Computed values

Crystal	Symmetry	Case	Functional	Remark	Principal ⁶⁹Ga hyperfine value (smallest in size) [MHz]	Principal ⁶⁹Ga hyperfine value (middle in size) [MHz]	Principal ⁶⁹Ga hyperfine value (largest in size) [MHz]
wurtzite GaN	P63mc	Cd on Ga's site next to Mg on Ga's site, charge 0, spin 1, about Cs symmetry, nucleus: Ga with 4 N at 1.90 to 1.95 Å, 3.98 Å from the atom with the most spin, mean of 2 alike	HSE	the isotropic part lacks core polarization	-44.1	-47.3	-47.7